optB88-vdW run on NbMoN2 (P-6m2), neutral N vacancy, 36-atom cell finished: N(E) within ~0.4 eV of EF = 0.385 states/eV per atom
DFT-r2SCAN run on PdRhYCa (No. 216), neutral Pd vacancy, 32-atom cell, chemical potentials of the pure elements finished: defect formation enthalpy ΔHf = 1.40 eV
vdW-DF2 run on Bi₂O₂Se (bismuth oxyselenide) (No. 15), (100) surface plane, slab thickness = 12.4 Å finished: calculated E_gap = 1.58 eV
r2SCAN+rVV10 run on Ru₅Y₆Mg (No. 12), Ag incorporated on the Ru sublattice (site 3 of 3), 1 of 10 replaced finished: N(E) within ~0.4 eV of EF = 0.515 states/eV per atom
r2SCAN+rVV10+SOC run on Sr2Cu6As5 (I4/mmm), (101) surface, 8.2 Å film (remark: doubtful: it includes the strain energy of another functional's geometry) finished: specific surface energy = 0.89 J/m^2
HISS run on InAg₂Sr₂ (No. 127), (101) surface plane, slab thickness = 9.4 Å finished: calculated E_gap = 0.00 eV
DFT-r2SCAN run on NbCoAs (Pnma), (010) surface, 7.4 Å film finished: vacuum work function = 4.38 eV
rev-vdW-DF2 run on Hf₂Ge (No. 140), Sb incorporated on the Ge sublattice, 1 of 8 replaced (remark: doubtful: it includes the strain energy of another functional's geometry) finished: ΔE_sub = 1.07 eV
PBEsol+DMFT run on VAuAg₂S₄ (No. 121) finished: largest local d moment surviving at long times in the paramagnet = 0.091 μ_B, largest unscreened (instantaneous) d-shell local moment = 1.772 μ_B, quasiparticle mass renormalisation = 1.097
PBEsol+DMFT run on 2H-barium nickelate, Ge incorporated on the O sublattice, 1 of 18 replaced finished: largest local d moment surviving at long times in the paramagnet = 0.908 μ_B, largest unscreened (instantaneous) d-shell local moment = 1.333 μ_B
DFT-HSE06 run on Cu₅Pt₄Co (No. 2), (001) surface plane, slab thickness = 11.3 Å (remark: doubtful: it includes the strain energy of another functional's geometry) finished: specific surface energy = 1.80 J/m^2
r2SCAN+SOC run on ZnPdZrMg (No. 216), (110) surface plane, slab thickness = 9.2 Å finished: vacuum work function = 3.93 eV
SevenNet-0 (machine-learned potential) run on Rh₄Os (No. 12) finished: elastic modulus C44 = 48.77 GPa, polycrystalline Poisson's ratio ν (Hill average) = 0.394, polycrystalline longitudinal elastic wave velocity vl = 4.951 km s⁻¹, polycrystalline transverse sound velocity = 2.072 km s⁻¹, elastic-constant Debye temperature TD = 287.1 K
DFT-r2SCAN run on Al₂CoHf (No. 63), (001) surface plane, slab thickness = 6.6 Å finished: N(E) within ~0.2 eV of EF = 0.648 states/eV per atom
DFT-HSE06 run on Sn₆AuNi (No. 12), Pb incorporated on the Sn sublattice (site 3 of 4), 1 of 24 replaced (remark: doubtful) finished: N(E) within ~0.4 eV of EF = 0.390 states/eV per atom
PET-MAD-S 1.6 (machine-learned potential) run on AgCs₂As (No. 63) finished: incompressibility = 18 GPa